{"compound": "Ti5Fe4Ir", "space_group": "P4/mmm", "method": "DFT (r2SCAN)", "reflectance at 450 nm [%]": 48, "reflectance at 550 nm [%]": 50, "reflectance at 633 nm [%]": 53, "reflectance at 650 nm [%]": 53}
{"compound": "Ni2ZnGa2", "space_group": "P-3m1", "method": "DFT (r2SCAN)", "reflectance at 450 nm [%]": 47, "reflectance at 550 nm [%]": 41, "reflectance at 633 nm [%]": 46, "reflectance at 650 nm [%]": 49}